DFT results

1. Cs4Bi2O5 in Cm: HSE06 average distance between Bi and its 3 nearest neighbours 2.050 Å
2. Ge4BiSb3S4Te6 in Cm: rev-vdW-DF2 average distance between Bi and its 3 nearest neighbours 3.106 Å, average distance between Sb and its 3 nearest neighbours 2.781 Å